Computed values

formula; symmetry; functional; D(EF) [per eV per atom]
SrNiCu2Ga4; R-3m; r2SCAN meta-GGA; 0.33